r²SCAN predicts that N solute at the Σ9 (221)[1-10] STGB in fcc Cu (1.3 solute atoms/nm²) (remark: this method missed its lab check) has a ΔE<sub>seg</sub> of the lowest-energy segregation site vs. the most stable bulk Cu site (negative = favourable) of -0.58 eV.
rev-vdW-DF2 gives substitutional I on the Se site in freestanding 1T-PtSe<sub>2</sub> monolayer (remark: such values missed their lab check) a (0/+) thermodynamic transition level above the valence band edge of 0.67 eV, a (0/+) thermodynamic transition level below the conduction band edge of 0.63 eV, a vacuum-referenced (+1/0) charge transition level of -5.19 eV, a (-/0) thermodynamic transition level above the valence band edge of 1.50 eV, a (-/0) thermodynamic transition level below the conduction band edge of -0.19 eV and a vacuum-referenced (0/-1) charge transition level of -4.36 eV.
ωB97M-V//ωB97X-D3(BJ) predicts that gaseous ZnPh2 (name: diphenylzinc) (remark: not checked against measurements; the ion is at best metastable) has an adiabatic EA of -0.03 eV and a vertical photodetachment energy of the anion of 0.92 eV.
r2SCAN+rVV10//rev-vdW-DF2 gives CH<sub>3</sub>CH<sub>2</sub>C* → CH<sub>3</sub>CHC* + H* on the Si-terminated C54-TiSi<sub>2</sub>(111) surface (remark: the same calculation in rev-vdW-DF2 missed its lab check) an energy barrier for the surface reaction from the adsorbed initial state of 0.63 eV.
scalar-relativistic LDA gives an isolated pair of neutral Sc and Co atoms (lowest electronic state found, relative to the separate atoms) (remark: not checked against measurements) a pair interaction energy at an interatomic distance of 0.2 Å of 10546.5 eV, a pair interaction energy at an interatomic distance of 0.25 Å of 6471.0 eV, a pair interaction energy at an interatomic distance of 0.3 Å of 4140.6 eV, a pair interaction energy at an interatomic distance of 0.35 Å of 2776.2 eV, a pair interaction energy at an interatomic distance of 0.4 Å of 1949.3 eV and a pair interaction energy at an interatomic distance of 0.45 Å of 1420.8 eV.
PBEsol predicts that Si-substituted Pbca ZrO<sub>2</sub> (antipolar orthorhombic), Si/(all cations) = 6.25% (lattice-matched to the polar phase's (111) plane under 0% biaxial strain, own minimum-energy orientation, cation disorder from a single Zr<sub>30</sub>Si<sub>2</sub>O<sub>64</sub> SQS) (remark: not checked against measurements) has a pseudocubic lattice parameter, shortest axis of 5.025 Å, a length of the middle pseudocubic axis of 5.059 Å and a longest pseudocubic lattice parameter of 5.229 Å.
scalar-relativistic r2SCAN gives an isolated neutral Se–In atom pair (lowest state identified, spin-unrestricted SCF) a N<sub>α</sub> − N<sub>β</sub> at R = 0.3 Å of 1, a N<sub>α</sub> − N<sub>β</sub> at R = 0.35 Å of 1, a N<sub>α</sub> − N<sub>β</sub> at R = 0.45 Å of 3, a N<sub>α</sub> − N<sub>β</sub> at R = 0.5 Å of 1, a N<sub>α</sub> − N<sub>β</sub> at R = 0.6 Å of 3 and a N<sub>α</sub> − N<sub>β</sub> at R = 0.7 Å of 1.
scalar-relativistic ωB97M-V gives an isolated neutral Pd–Xe atom pair (zero of energy at infinitely separated atoms, lowest electronic state obtained) (remark: not checked against measurements) a pair interaction energy at an interatomic distance of 0.8 Å of 695.3 eV, a pair interaction energy at an interatomic distance of 0.9 Å of 444.6 eV, a pair interaction energy at an interatomic distance of 1 Å of 282.7 eV, a pair interaction energy at an interatomic distance of 1.1 Å of 179.3 eV, a pair interaction energy at an interatomic distance of 1.2 Å of 114.2 eV and a pair interaction energy at an interatomic distance of 1.3 Å of 73.30 eV.
transition-state theory on HSE06-D3(BJ)//r2SCAN+rVV10 gives MoOF4 adsorbed on a full inhibitor layer of acetic acid (bound by AcOH + OH* → C2H3O2* + H2O; 3.4 per nm²) on a-SiO<sub>2</sub> slab with 4.1 surface OH per nm² (simulation cell cross-section 1.45 nm²) (remark: not checked against measurements; one patch of a glass that a learned potential made; the slab has a lower form; with estimated vibrations) an Arrhenius activation energy for molecular desorption (400 °C) of 0.99 eV, a 250 °C rate constant for desorption as the intact molecule, as log10(k/s⁻¹) of 8.4, a 400 °C rate constant for desorption as the intact molecule, as log10(k/s⁻¹) of 10.5 and a 550 °C rate constant for desorption as the intact molecule, as log10(k/s⁻¹) of 11.8.
r²SCAN predicts that an O atom (bonded to 1 In and 2 Ga at 1.89 to 2.12 Å) in a-InGaZnO<sub>4</sub> at a low density of 4.75 g/cm³ (undefected host, quenched structure no. 5) (remark: such values missed their lab check; a learned potential made the glass) has a ¹⁷O QCC (C_Q) of 4.95 MHz and a quadrupolar asymmetry parameter η<sub>Q</sub> of 0.13.
B2GP-PLYP-D3(BJ)//ωB97X-D3(BJ) predicts that the gas-phase dissociative electron attachment e⁻ + CCl2I → CClI⁻ + Cl (remark: not checked against measurements) has a reaction threshold energy from thermochemistry at 0 K of 1.06 eV.
ωB97M-V/C-PCM//B3LYP-D4 gives the aqueous oxidation of the Si-H bond of Si(OSiH3)3-H (a cluster model of silicon's native oxide) by H2O2 with HF (3 more explicit waters, c(etchant) = 1 mol/L, etchant preassembled, oxidation in multiple steps) (remark: this method missed its lab check; the change with temperature is unreliable) a log10 of the Eyring rate constant per bond (s⁻¹) at 80 °C and 1 M preassociated etchant of -8.8.
r2SCAN+rVV10 predicts that the reaction Ru(tmm)(CO)3 → C7H5O3Ru* + H* (by C-H scission; Ru(tmm)(CO)3 = tricarbonyl(trimethylenemethane)ruthenium) at a full inhibitor layer of 3-hexyne (bound by hexyne → C6H9* + ½ H2; 3.4 per nm²), less one molecule per cell, on Co (0001), bare (simulation cell cross-section 1.47 nm²) (remark: an unconfirmed saddle; the reference layer relaxed to a lower form) has a reacting C-H distance at the transition state of 1.75 Å, a reacting H-Co distance at the transition state of 1.50 Å and a reacting C-Co distance at the transition state of 1.92 Å.
PBEsol on r2SCAN geometries predicts that the recoil ejection of Br from the surface of Br-terminated Si(100)-(2×1) (one Br per dimer atom) (outermost Br coordinated to 1 Si of the surface, kicked straight out along the normal, lateral cell area 1.18 nm², 0 K) (remark: the same calculation in r2SCAN missed its lab check on differences between elements' cohesive energies) has an energy to remove a neutral Br atom to infinity without relaxation of 3.74 eV.
scalar-relativistic MP2 predicts that an isolated pair of neutral Pt and Hg atoms (lowest electronic state found, relative to the separate atoms) (remark: not checked against measurements; lacks spin-orbit coupling, which matters here) has a pair interaction energy at an interatomic distance of 2 Å of 2.029 eV, a pair interaction energy at an interatomic distance of 2.2 Å of -0.425 eV and a pair interaction energy at an interatomic distance of 2.4 Å of -1.007 eV.
PW6B95-D3(BJ)//ωB97X-D3(BJ) predicts that the gas-phase reaction RuO4 + SiF(OSiH3)3 → RuO3(OSi(OSiH3)3)F (second reactant: a molecular model of a fluoride; surface modeled: silica) (remark: not checked against measurements; a species has a lower, rearranged form) has a ΔH<sub>rxn</sub> at 298 K of 141.5 kJ mol⁻¹.